According to r2SCAN, the Mössbauer signal from 119Sn nuclei in SnCu2Sc2 (No. 127) has a chemical isomer shift of tin relative to SnO2 or CaSnO3 of 1.66 mm/s, a ΔE_Q(Sn) of -0.86 mm/s, an EFG tensor eigenvalue V_zz for Sn of 10.4 ×10²¹ V/m² and a Sn quadrupolar asymmetry parameter η_Q of 0.00. According to r2SCAN, VNb (No. 221) has a real part of the dielectric function at 633 nm of 0.40 and an imaginary part of the dielectric constant at a wavelength of 633 nm of 23. According to r2SCAN, Co6NbSc5 (No. 71) has a shear elastic modulus of 72.9 GPa, a modulus of elasticity of 181 GPa, a Poisson coefficient of 0.24, a theoretical density of 6.07 g/cm³, a hydrostatic bulk modulus of 117 GPa and an A_U of 0.03. According to r2SCAN, SnGaY2 (No. 38) has a C11 of 136 GPa, a C12 of 51.0 GPa, a C13 of 28.4 GPa, a C22 of 123 GPa, a C23 of 36.7 GPa and a C33 of 159 GPa.